Calculated properties

Calculations on Rb8PbBr7 (space group P-43m, No. 215) with r2SCAN+rVV10 yield a volume per atom of 40.7 Å^3/atom.